Calculated properties

Crystal, Symmetry, Case, Theory, Result, experiment
Na₄MgWO₆, Fdd2, -, r2SCAN+rVV10, density 4.97 g cm⁻³; E_compound − E_competing phases 17 meV atom⁻¹; cohesive energy (E_coh) 4.98 eV atom⁻¹, -
MnAlSi₂, Cmcm, -, r2SCAN, density 3.66 g cm⁻³; E_compound − E_competing phases 233 meV atom⁻¹; cohesive energy (E_coh) 4.04 eV atom⁻¹; DOS at the Fermi level 0.36 per eV per atom, -
Sb₂Po₂Se, R-3m, -, r2SCAN+rVV10, density 7.64 g cm⁻³; E_compound − E_competing phases -12 meV atom⁻¹; cohesive energy (E_coh) 2.77 eV atom⁻¹; DOS at the Fermi level 0.00 per eV per atom, -
Na₇BiSn₂O₁₀, C2, -, r2SCAN+rVV10, density 5.21 g cm⁻³; E_compound − E_competing phases 43 meV atom⁻¹; cohesive energy (E_coh) 4.07 eV atom⁻¹, -
Cu₂Ti₂O₅, C2/m, -, r2SCAN, density 3.83 g cm⁻³; E_compound − E_competing phases 84 meV atom⁻¹; cohesive energy (E_coh) 5.79 eV atom⁻¹, -
LiAt (lithium astatide), P6₃mc, -, r2SCAN+rVV10, density 5.09 g cm⁻³; E_compound − E_competing phases 10 meV atom⁻¹, -
ScTeI7, R-3, -, r2SCAN+rVV10, density 4.90 g cm⁻³; E_compound − E_competing phases 4 meV atom⁻¹; cohesive energy (E_coh) 2.58 eV atom⁻¹, -
MnGeO₄, I4₁md, -, r2SCAN, density 5.73 g cm⁻³; E_compound − E_competing phases 7 meV atom⁻¹; cohesive energy (E_coh) 4.98 eV atom⁻¹, -
In₂Al, P4/mbm, -, r2SCAN, density 6.03 g cm⁻³; cohesive energy (E_coh) 2.71 eV atom⁻¹; DOS at the Fermi level 0.38 per eV per atom, -
ZrTiCu₂Al₂, I-42d, -, r2SCAN, density 5.18 g cm⁻³; E_compound − E_competing phases 157 meV atom⁻¹; cohesive energy (E_coh) 4.51 eV atom⁻¹; DOS at the Fermi level 0.03 per eV per atom, -
CrAs (chromium monoarsenide), P2₁3, spin-restricted, r2SCAN, density 7.92 g cm⁻³; cohesive energy (E_coh) 3.04 eV atom⁻¹; DOS at the Fermi level 1.237 per eV per atom, "CrAs (B31 (MnP type), Pnma): density 6.81 g/cm³"
Cu₂AuSn, Pmmn, -, r2SCAN, density 11.68 g cm⁻³; E_compound − E_competing phases 73 meV atom⁻¹; cohesive energy (E_coh) 3.61 eV atom⁻¹; DOS at the Fermi level 0.26 per eV per atom, -
LaTaN2S, P4mm, -, r2SCAN+D4, density 7.07 g cm⁻³; E_compound − E_competing phases 129 meV atom⁻¹, -
Mo₃Te₅, P6₃/mmc, -, r2SCAN+rVV10, density 7.82 g cm⁻³; E_compound − E_competing phases 220 meV atom⁻¹; cohesive energy (E_coh) 3.90 eV atom⁻¹; DOS at the Fermi level 0.25 per eV per atom, -
Co3GaC, Pm-3m, -, r2SCAN, density 8.29 g cm⁻³; E_compound − E_competing phases 101 meV atom⁻¹; cohesive energy (E_coh) 4.90 eV atom⁻¹; DOS at the Fermi level 0.36 per eV per atom, -
GaAlGeO₅, P-1, spin-restricted, r2SCAN+U, density 5.04 g cm⁻³, -
LaNbO, P4/nmm, -, r2SCAN, density 7.84 g cm⁻³; E_compound − E_competing phases 69 meV atom⁻¹; cohesive energy (E_coh) 6.38 eV atom⁻¹; DOS at the Fermi level 0.76 per eV per atom, -
Ag2Zn3SiAs4, Pmma, -, r2SCAN+rVV10, density 6.11 g cm⁻³; E_compound − E_competing phases 71 meV atom⁻¹; cohesive energy (E_coh) 2.96 eV atom⁻¹; DOS at the Fermi level 0.18 per eV per atom, -
GeTeS₄, P1, -, r2SCAN+rVV10, density 3.40 g cm⁻³; E_compound − E_competing phases 41 meV atom⁻¹; cohesive energy (E_coh) 3.30 eV atom⁻¹, -
BiRh₃S₆, P2/c, -, r2SCAN+rVV10, density 6.44 g cm⁻³; E_compound − E_competing phases 68 meV atom⁻¹; cohesive energy (E_coh) 4.38 eV atom⁻¹, -
Co₂CuGe₃, P2₁, -, r2SCAN, density 8.52 g cm⁻³; E_compound − E_competing phases 192 meV atom⁻¹; cohesive energy (E_coh) 4.04 eV atom⁻¹; DOS at the Fermi level 0.17 per eV per atom, -
Sn₃BN₅, P2/m, -, r2SCAN, density 6.99 g cm⁻³; cohesive energy (E_coh) 4.55 eV atom⁻¹, -
LaIn3O6, P21/c, -, r2SCAN, density 6.98 g cm⁻³; E_compound − E_competing phases 22 meV atom⁻¹; cohesive energy (E_coh) 5.12 eV atom⁻¹, -
BaBiCuF₇, P2₁/c, -, r2SCAN, density 6.18 g cm⁻³; E_compound − E_competing phases 27 meV atom⁻¹; cohesive energy (E_coh) 4.29 eV atom⁻¹, -